{"formula": "ZrTa2C3", "sg": "I4/mmm, no. 139", "case": "neutral vacant Zr site (Va_Zr), vs. pure elements, 30 atoms/cell", "xc": "DFT (r2SCAN)", "formation enthalpy [eV]": 5.91}
{"formula": "CoAs2O6", "sg": "P-31m, no. 162", "xc": "HISS", "remark": "not the ground state", "net magnetic moment μ [μB/atom]": 0.33}
{"formula": "In2Al4AsPSb4", "sg": "Cm, no. 8", "xc": "hybrid DFT (HSE06)", "average nearest-neighbor distance around P (CN = 4) [Å]": 2.544, "average nearest-neighbor distance around As (CN = 4) [Å]": 2.611}
{"formula": "Ca2CdO3(10-10) slab", "sg": "P-3m1, no. 164", "case": "11.7 Å thick layer", "xc": "DFT (LDA)", "remark": "doubtful: it includes the strain energy of another functional's geometry", "surface energy per unit area [J m-2]": 1.90}
{"formula": "In2GaAl2As5", "sg": "C2/m", "xc": "hybrid DFT (HSE06)", "remark": "doubtful: it includes the strain energy of another functional's geometry", "enthalpy of formation [eV/atom]": -0.14}
{"formula": "Co5CuGa4", "sg": "P4/mmm", "xc": "DFT (PBEsol)", "lowest optical-branch frequency at the BZ center (negative for an imaginary mode) [cm-1]": 82.95}
{"formula": "L12 TiPd3", "sg": "Pm-3m", "case": "Cd substituting for Pd, 1 in 24", "xc": "DFT (LDA)", "density of electronic states g(E) within roughly 0.4 eV on either side of the Fermi level [states/eV per atom]": 1.192}
{"formula": "Sr3Al2Ge4", "sg": "C2/m", "case": "Zn substituting for Al, 1 in 6", "xc": "PET-OMAD-S (machine-learned potential)", "energy of substitution [eV]": 0.16}
{"formula": "Sc6CN2", "sg": "C2/m, no. 12", "xc": "DFT (PBEsol)", "enthalpy of formation [eV/atom]": -1.11}
{"formula": "IGZO", "sg": "R3m, no. 160", "case": "substitutional Tl impurity at the Zn site (Tl_Zn), 1/4 substitution", "xc": "AM05", "remark": "doubtful: it includes the strain energy of another functional's geometry", "energy of substitution [eV]": 2.64}
{"formula": "CoC14N2H18O5", "sg": "Pm, no. 6", "case": "substitutional P impurity at the O site (P_O) (site 1 of 5), 1/5 substitution", "xc": "HLE17", "total spin moment m_s of the cell [μB]": 4.001, "largest atomic spin magnetic moment [μB]": 2.564}
{"formula": "CoNi6Cu", "sg": "P4/mmm, no. 123", "xc": "DFT (PBEsol)", "density of electronic states g(E) within roughly 0.4 eV on either side of the Fermi level [states/eV per atom]": 1.256, "spin polarization near the Fermi level [%]": -62.24, "largest atomic spin magnetic moment [μB]": 1.773}
{"formula": "Cs2PbCl2Br2(100) slab", "sg": "I4/mmm, no. 139", "case": "11.2 Å thick layer", "xc": "DFT (PBEsol)", "surface energy per unit area [J m-2]": 0.11}
{"formula": "SnPtO4", "sg": "Cmmm, no. 65", "xc": "DFT (PBEsol)", "lowest optical-branch frequency at the BZ center (negative for an imaginary mode) [cm-1]": -84.12}
{"formula": "HfTaNb", "sg": "I4mm", "case": "(100) surface, 8.4 Å film", "xc": "HISS", "remark": "doubtful: it includes the strain energy of another functional's geometry", "surface energy per unit area [J m-2]": 2.20}
{"formula": "Ba2TiO4", "sg": "P21/c", "case": "Cs substituting for Ba (6-fold site), 1 in 8", "xc": "TASK", "calculated largest eigenvalue gap in the neighborhood of the Fermi level [eV]": 4.440, "calculated energy gap between occupied and unoccupied states [eV]": 1.109}
{"formula": "RaSr2S3", "sg": "P-3m1, no. 164", "xc": "DFT (PBEsol)", "average volume per atom [Å^3/atom]": 29.1}
{"formula": "WSi2C3(100) slab", "sg": "Imm2, no. 44", "case": "4.6 Å thick layer", "xc": "hybrid DFT (HSE06)", "remark": "doubtful: it includes the strain energy of another functional's geometry", "surface energy per unit area [J m-2]": 1.93}
{"formula": "Pb7S5Se2", "sg": "R-3m, no. 166", "case": "neutral vacant S site (Va_S) (site 3 of 3), cell size N_atoms = 42", "xc": "hybrid DFT (HSE06)", "calculated largest eigenvalue gap in the neighborhood of the Fermi level [eV]": 0.526, "calculated energy gap between occupied and unoccupied states [eV]": 0.526}
{"formula": "Y2Pt6Si", "sg": "R-3m", "xc": "hybrid DFT (HSE06)", "remark": "doubtful: it includes the strain energy of another functional's geometry", "enthalpy of formation [eV/atom]": -1.27}
{"formula": "BeCu2SiTe4", "sg": "I-42m", "case": "Bi substituting for Te, 1 in 16", "xc": "hybrid DFT (HSE06)", "calculated energy gap between occupied and unoccupied states [eV]": 0.000}
{"formula": "Fe2CoNi3", "sg": "Cmmm", "xc": "PBEsol+DMFT", "largest persistent d-electron local moment in the paramagnet [μB]": 2.364, "maximum instantaneous local moment of a d shell [μB]": 2.653}
{"formula": "Mn2Al", "sg": "I4/mmm", "case": "(110) surface, 9.7 Å film", "xc": "hybrid DFT (HSE06)", "density of electronic states g(E) within roughly 0.2 eV on either side of the Fermi level [states/eV per atom]": 0.288}
{"formula": "La2Pd2Au3(001) slab", "sg": "C2/m, no. 12", "case": "13.4 Å thick layer", "xc": "DFT (PBEsol)", "density of electronic states g(E) within roughly 0.2 eV on either side of the Fermi level [states/eV per atom]": 0.545}